Computed values

trigonal HfMoCO in P3m1 | PET-OMAD-S (machine-learned potential) | VRH shear modulus G: 89.53 GPa | VRH Young's modulus: 239.0 GPa | C11: 406.4 GPa | C12: 119.4 GPa | C13: 163.6 GPa | C33: 478.6 GPa
trigonal AsSbCl3I3 in P3 | PBE+D3(BJ) | VRH shear modulus G: 5.13 GPa | VRH Young's modulus: 12.25 GPa | C11: 18.07 GPa | C12: 1.23 GPa | C13: 2.41 GPa
Na3HF2 in C2/m, +0.8% uniaxial strain along [100] | DFT (PBE) | longest F–X distance (X = first-shell neighbor): 2.377 angstrom | ⟨ε⊥⟩: -0.173 %
tetragonal Si3Ge in P-4m2 | DFT (PBE) | calculated minimum direct band gap: 0.683 eV
CuGeAl2Te5 in P3m1 | SCAN (remark: doubtful) | near-Fermi-level density of states (DOS, window half-width ≈ 0.2 eV): 0.408 states/eV per atom
monoclinic ZnCdO2 in Cm, -2% biaxial strain in the (010) plane | PET-OMAD-S (machine-learned potential) | cell volume per atom: 13.6 Å^3/atom
Pb2ZrSnO6 in R3m | DFT (PBE) | a: 5.888 angstrom | lattice constant c: 14.67 angstrom | mass per unit volume: 8.146 g/cm^3 | mean NN distance: 2.139 angstrom
monoclinic HfTaC2 in P2/m, P2/m order | DFT (PBE) | enthalpy of formation: -0.87 eV/atom